We ran an optimally tuned hybrid (PBE-based) on ZnSe and found that its tuned percentage of short-range HF exchange is 33.6 % and its spread of the Wannier function used for tuning is 3.02 Å². We ran r2SCAN+rVV10 on Hf3Se2 in I4/mmm and found that its volume is 21.1 Å^3/atom. We ran r2SCAN+rVV10 on Zr2(PO4)2(SeO4) in Pc and found that its formation enthalpy is -2.53 eV per atom. When Y6As5 in C2/m is calculated with DFT (PBEsol), the volume is 25.4 Å^3/atom. When YHf2Ru3 in P4/mmm is calculated with r2SCAN meta-GGA, the crystal density is 11.71 g cm⁻³, the E_hull (compound itself excluded from the hull) is -1 meV per atom, the crystal binding energy relative to isolated atoms is 6.65 eV per atom and the DOS(EF) is 0.29 per eV per atom. When ZrNb3C4 in R-3m is calculated with PBEsol with the coupling to phonons, the Sommerfeld coefficient is 11.21 mJ/(mol K²). When CaTi2S4 in P-1 is calculated with r2SCAN meta-GGA, the crystal density is 3.08 g cm⁻³, the E_hull (compound itself excluded from the hull) is 52 meV per atom, the crystal binding energy relative to isolated atoms is 5.15 eV per atom and the DOS(EF) is 0.20 per eV per atom. When Sc3AuO in Imma is calculated with HSE06 hybrid DFT, the calculated bandgap energy is 0.00 eV. When PrPtAl in P-62m is calculated with r2SCAN meta-GGA, the superconducting gap variation over the Fermi surface (r2SCAN) is 43 %, the r2SCAN superconducting coherence length in the clean limit is 57 nm, the clean-limit London penetration depth is 84 nm, the λ⟨ω²⟩ (r2SCAN) is 188 meV² and the Allen-Dynes logarithmic average frequency ωln calculated with the r2SCAN functional is 11.7 meV. When Hf6ON in R-3 is calculated with r2SCAN meta-GGA (remark: without scattering by electrons; metallic, and in good metals electrons carry most of the heat; the lattice part leaves out scattering by electrons, so may be too high), the r2SCAN phonon thermal conductivity in the a direction at room temperature from Boltzmann transport theory is 13.11 W/m·K, the b-axis lattice thermal conductivity at room temperature from the Boltzmann transport equation with r2SCAN is 13.11 W/m·K, the lattice thermal conductivity along the c axis at room temperature (BTE, r2SCAN) is 15.33 W/m·K, the isotropic average of the lattice thermal conductivity tensor at room temperature without isotopic disorder (phonon Boltzmann equation, r2SCAN meta-GGA) is 14.36 W/m·K and the lattice thermal conductivity along the most conductive direction at room temperature (BTE, r2SCAN) is 15.33 W/m·K. We ran r2SCAN meta-GGA on ordered Ga0.5Al0.5N in P3m1 and found that its lattice thermal conductivity along the most conductive direction at room temperature (r2SCAN) is 213.18 W/m·K. We ran r2SCAN meta-GGA on orthorhombic CaBi2Ta2O9 and found that its lattice thermal conductivity along the most conductive direction at room temperature (BTE, r2SCAN) is 1.84 W/m·K. When TiSn2O6 in P42/mnm is calculated with r2SCANh, the volume is 11.4 Å^3/atom. When BaMgF4 in Cmc21 is calculated with BSE on r2SCAN, the X-ray linear dichroism (XLD) at the fluorine K edge is 2.01 Mb and the redshift of the first fluorine K-edge peak from the conduction band onset by the Bethe-Salpeter equation is 1.1 eV. When Er2CuGe4O12 in P-1 is calculated with HSE06 hybrid DFT (remark: 4f levels left out), the calculated Eg (direct) is 4.50 eV and the calculated Eg^SOC is 4.43 eV. We ran r2SCAN meta-GGA on BaIn2Sb4 in Pnma and found that its volume is 33.4 Å^3/atom.